Calculated properties

crystal	symmetry	case	theory	remark	mean electron mass [electron masses]
cubic potassium bismuthide	-	-	PBEsol	doubtful: the gap is so narrow that the bands may be inverted	0.04
CaPbZr2O6	Pmm2	-	PBEsol	-	0.63
cubic KBaHfNbO<sub>6</sub>	F-43m, cubic	-	r2SCAN	-	0.53
hexagonal tin carbide	P6<sub>3</sub>mc, hexagonal	under biaxial strain of +3% in the (0001) plane, other dimensions fixed	GLLB-SC	-	0.05